First-principles data

compound; space group; method; result
SrCeN₂; R3̄m; DFT-r2SCAN; "average atomic basin volume of strontium from Bader analysis 17.6 Å3; average atomic basin volume of cerium from Bader analysis 17.1 Å3; average atomic basin volume of nitrogen from Bader analysis 16.9 Å3"
Y3NiGa3Ge2; P-62m; DFT-r2SCAN; "average atomic basin volume of yttrium from Bader analysis 15.7 Å3; average atomic basin volume of nickel from Bader analysis 16.7 Å3; average atomic basin volume of gallium from Bader analysis 19.0 Å3; average atomic basin volume of germanium from Bader analysis 26.0 Å3"